Calculated properties

## ordered NiS$_{0.5}$Se$_{0.5}$ (P-4m2), on the lattice of Pt2SSe
DFT-PBEsol results
electronic density of states near the Fermi level (within about 0.2 eV): 0.968 states/eV per atom
mean Fermi speed: 1.438 10⁵ m/s
spin polarization near E$_{F}$: -14.79 %

## NiMo (Pm-3m)
DFT-HSE06 results
electronic density of states near the Fermi level (within about 0.2 eV): 0.615 states/eV per atom
mean Fermi speed: 6.106 10⁵ m/s

## L21 GaCo$_{2}$Fe, +0.8% biaxial strain in the (001) plane
mBEEF results
electronic density of states near the Fermi level (within about 0.2 eV): 0.361 states/eV per atom
mean Fermi speed: 4.998 10⁵ m/s
spin polarization near E$_{F}$: 9.69 %
max. atomic spin moment m$_{s}$: 2.871 μB
energy difference ΔE with respect to the unstrained lattice: 1.483 meV per atom
mean in-plane stress (negative in compression): 2.432 GPa

## AuNiZrSi$_{2}$ (I-4m2)
DFT-HSE06 results
electronic density of states near the Fermi level (within about 0.2 eV): 0.251 states/eV per atom
Voigt–Reuss–Hill shear modulus: 65.97 GPa
aggregate Young's modulus Y (VRH): 175.2 GPa
elastic constant C$_{11}$: 222.3 GPa
elastic constant C$_{12}$: 128.7 GPa
elastic constant C$_{13}$: 140.3 GPa

## Ti$_{2}$WHfSi$_{4}$ (Pmm2), at 12 GPa
PBEsol+SOC results
electronic density of states near the Fermi level (within about 0.2 eV): 0.466 states/eV per atom

## Pd5PbAs (P4/mmm), -2.4% biaxial strain in the (001) plane
HSEsol results
remark: doubtful
electronic density of states near the Fermi level (within about 0.2 eV): 0.219 states/eV per atom

## Cu$_{3}$V (P6$_{3}$/mmc)
DFT-PBEsol results
remark: not the ground state
electronic density of states near the Fermi level (within about 0.2 eV): 0.876 states/eV per atom
spin polarization near E$_{F}$: 0.23 %
Voigt–Reuss–Hill shear modulus: 61.30 GPa
aggregate Young's modulus Y (VRH): 163.5 GPa
elastic constant C$_{11}$: 242.7 GPa
elastic constant C$_{12}$: 152.3 GPa

## NiSbSe4 (C2/m), at 1 GPa
optB88-vdW results
electronic density of states near the Fermi level (within about 0.2 eV): 0.616 states/eV per atom

## ordered HgS$_{0.5}$Se$_{0.5}$ (Pmmn), on the lattice of Cd2SSe
DFT (LDA) results
remark: doubtful
electronic density of states near the Fermi level (within about 0.2 eV): 0.484 states/eV per atom

## NiNbSi (Imma)
vdW-DF3-opt2 results
electronic density of states near the Fermi level (within about 0.2 eV): 0.666 states/eV per atom

## In$_{3}$PAs$_{2}$ (Immm)
DFT (LDA) results
electronic density of states near the Fermi level (within about 0.2 eV): 0.532 states/eV per atom

## TiScPbBaO$_{6}$ (F-43m)
revTPSS results
electronic density of states near the Fermi level (within about 0.2 eV): 0.637 states/eV per atom
max. atomic spin moment m$_{s}$: 0.000 μB

## Mg2Al6N (Fm-3m), on the lattice of Mg2Sc6N
DFT-r2SCAN results
electronic density of states near the Fermi level (within about 0.2 eV): 0.228 states/eV per atom
elastic constant C$_{11}$: 0.74 GPa
elastic constant C$_{12}$: 0.19 GPa
elastic constant C$_{44}$: -0.11 GPa

## Al$_{4}$CuPtCa$_{2}$ (Amm2)
PBEsol+U+SOC results
electronic density of states near the Fermi level (within about 0.2 eV): 0.394 states/eV per atom

## Al$_{2}$W$_{5}$Ti (P-4m2)
DFT-r2SCAN results
electronic density of states near the Fermi level (within about 0.2 eV): 0.427 states/eV per atom

## L10 IrTi, -1.6% uniaxial strain along [110]
r2SCAN+rVV10 results
electronic density of states near the Fermi level (within about 0.2 eV): 0.868 states/eV per atom
mean Fermi speed: 4.560 10⁵ m/s
energy difference ΔE with respect to the unstrained lattice: 2.070 meV per atom
σ (uniaxial, tension positive): -2.946 GPa

## Mg$_{2}$N (R-3m)
rev-vdW-DF2 results
electronic density of states near the Fermi level (within about 0.2 eV): 0.275 states/eV per atom
mean Fermi speed: 5.837 10⁵ m/s

## Pt$_{3}$W (R-3m)
r2SCAN+rVV10 results
electronic density of states near the Fermi level (within about 0.2 eV): 0.719 states/eV per atom

## NiCu$_{2}$Fe$_{5}$ (R-3m), on the lattice of Ru5Cu2Ni
DFT-PBEsol results
electronic density of states near the Fermi level (within about 0.2 eV): 1.278 states/eV per atom
spin polarization near E$_{F}$: -73.40 %
max. atomic spin moment m$_{s}$: 2.815 μB

## AlCo$_{5}$ (P-62m)
SOGGA11 results
electronic density of states near the Fermi level (within about 0.2 eV): 1.399 states/eV per atom
spin polarization near E$_{F}$: -63.21 %
max. atomic spin moment m$_{s}$: 1.450 μB
magnetocrystalline anisotropy energy (MAE, easy axis positive): -0.005 meV per atom
MAE density (easy axis if positive): -0.065 MJ/m³
orbital magnetic moment of the most magnetic element: 0.081 μB

## Sr2TaO4 (I4/mmm), +1.5% uniaxial strain along [100]
DFT-PBEsol results
electronic density of states near the Fermi level (within about 0.2 eV): 0.345 states/eV per atom
energy difference ΔE with respect to the unstrained lattice: 2.498 meV per atom
σ (uniaxial, tension positive): 3.878 GPa

## NiGe (P2$_{1}$3)
SCAN results
electronic density of states near the Fermi level (within about 0.2 eV): 0.390 states/eV per atom

## W$_{2}$Nb$_{3}$ (I4/mmm)
DFT-r2SCAN results
electronic density of states near the Fermi level (within about 0.2 eV): 0.815 states/eV per atom
Voigt–Reuss–Hill shear modulus: 54.01 GPa
aggregate Young's modulus Y (VRH): 150.0 GPa
elastic constant C$_{11}$: 352.1 GPa
elastic constant C$_{12}$: 160.2 GPa
elastic constant C$_{13}$: 162.6 GPa

## Pt3HgIn2 (P4/mmm), +3% biaxial strain in the (001) plane
BEEF-vdW results
remark: doubtful: it relaxed to a cell whose proportions differ from the given one's by over 8%
electronic density of states near the Fermi level (within about 0.2 eV): 0.416 states/eV per atom
energy difference ΔE with respect to the unstrained lattice: -1.640 meV per atom
mean in-plane stress (negative in compression): -0.439 GPa

## InCuO (Cmme)
r2SCAN+rVV10 results
electronic density of states near the Fermi level (within about 0.2 eV): 0.114 states/eV per atom

## Mn4NiC2As (P-6m2)
DFT-r2SCAN results
electronic density of states near the Fermi level (within about 0.2 eV): 0.523 states/eV per atom
spin polarization near E$_{F}$: -39.17 %
Voigt–Reuss–Hill shear modulus: 70.25 GPa
aggregate Young's modulus Y (VRH): 180.6 GPa
elastic constant C$_{11}$: 258.4 GPa
elastic constant C$_{12}$: 120.0 GPa

## ScNiPd3In (R3m), on the lattice of GdNiPd3In
DFT-r2SCAN results
electronic density of states near the Fermi level (within about 0.2 eV): 0.619 states/eV per atom

## AlAu$_{2}$Zr (P6$_{3}$/mmc), -0.8% biaxial strain in the (0001) plane
LAK results
electronic density of states near the Fermi level (within about 0.2 eV): 0.512 states/eV per atom

## GaZn$_{2}$La$_{4}$ (R-3m)
DFT-r2SCAN results
electronic density of states near the Fermi level (within about 0.2 eV): 1.030 states/eV per atom
Voigt–Reuss–Hill shear modulus: 14.88 GPa
aggregate Young's modulus Y (VRH): 39.68 GPa
elastic constant C$_{11}$: 64.74 GPa
elastic constant C$_{12}$: 36.51 GPa
elastic constant C$_{13}$: 18.70 GPa

## ZnMgSSe (P2/m), at 9 GPa
PBEsol+D3(BJ)-ATM results
electronic density of states near the Fermi level (within about 0.2 eV): 0.165 states/eV per atom

## Ga$_{4}$S$_{2}$Se$_{3}$Te (Pm)
r2SCAN+D3(BJ) results
electronic density of states near the Fermi level (within about 0.2 eV): 0.110 states/eV per atom

## Mo3W5 (Im-3m)
DFT-PBEsol results
electronic density of states near the Fermi level (within about 0.2 eV): 0.532 states/eV per atom